Task: estimate the LDA result for TiO<sub>2</sub> in the rutile structure with Sr on 2 of the Ti sites and vacancies on 2 of the O sites in 8 formula units (space group P1, fully optimized lattice, most stable atomic arrangement found) (remark: not checked against measurements; the rutile cell is probably only metastable; the rutile cell is partly reconstructed; functionals give different forms of the rutile cell).
Answer: calculated band gap 3.06 eV

Task: estimate the HSE06 on r²SCAN+rVV10 geometries result for Sc-substituted TiO<sub>2</sub> in the brookite phase (2 Sc replacing Ti, 1 O vacancy, 16-f.u. cell) (space group P1, fully optimized lattice, most stable atomic arrangement found) (remark: not checked against measurements; the brookite cell's phonons weren't tested).
Answer: calculated band gap 4.16 eV

Task: estimate the HSE06 on r²SCAN+rVV10 geometries result for Lu-doped wurtzite GaN with Lu on 8.33% of cation sites ((0001)-oriented film at -1% epitaxial strain, biaxial, one Ga<sub>44</sub>Lu<sub>4</sub>N<sub>48</sub> special quasirandom structure, uniform switching through the hexagonal layered (h-BN-type) phase).
Answer: calculated band gap (at the transition state) 3.28 eV

Q: What does HSE06 on r²SCAN+rVV10 geometries give for Cr-doped wurtzite AlN with Cr on 50% of cation sites (relaxed lattice parameters and positions (zero stress), one Al<sub>24</sub>Cr<sub>24</sub>N<sub>48</sub> SQS, no configurational averaging) (remark: this method missed its lab check; a structure wasn't relaxed in its final electronic state; an electronic state is unsure; a structure has almost no gap, so the k-mesh may be too coarse)?
A: The calculated band gap (counting any defect levels) is 0.46 eV.